First-principles data

PET-OMat-S (machine-learned potential) gives Hf3GaC in Pm-3m a ΔH_f of -0.50 eV atom⁻¹.

revTPSS predicts that Nb2V2Pt in Pm (Pm ordering, 55% unlike pairs) (remark: doubtful: it includes the strain energy of another functional's geometry) has an energy per atom referenced to the P2/m atomic arrangement of 6.879 meV per atom.

HISS+SOC gives C24H15NF6O8S8 in P-1 a calculated band-gap energy of 0.73 eV.

r2SCAN gives La2NiGa10 in I4/mmm an a of 4.339 Å, a unit-cell edge length c of 26.08 Å, a mass density of 6.993 g cm⁻³ and an average nearest-neighbor distance of 2.610 Å. In the lab, it shows a = 4.292, c = 26.41 Å (Ce2NiGa10 type).

vdW-DF gives PbSn4Te5 in R-3m a calculated direct band gap of 0.328 eV.

HSE06+D3 predicts that HfMo2O8 in P-3m1 has an average volume per atom of 16.4 Å^3/atom.

r2SCAN+D3(BJ) gives C6H18BGaO in P21/c (at 2 GPa) an electron band mass of 0.91 m_e.

HSE06 gives GaAuTe2 in R-3m (lattice parameters set to ScAuTe2 values) a calculated band-gap energy of 0.00 eV.

HSE06 gives In2Si2O7 in P21/c a calculated band-gap energy of 4.64 eV.

M11 predicts that Ag2CdSnTe4 in I-42m (-1% uniaxial strain along [001]) has a calculated direct band gap of 4.511 eV and a median optical excitation energy of 8.511 eV.

PBEsol predicts that Co4Rh in I4/m has a total magnetic moment per atom of 1.49 μ_B/atom.

PET-OMat-S+D3(BJ) (machine-learned potential) gives Ga2ScB3N6 in P-62m (remark: doubtful: it relaxed to a cell whose proportions differ from the given one's by over 8%) a ΔH_f of 0.15 eV atom⁻¹.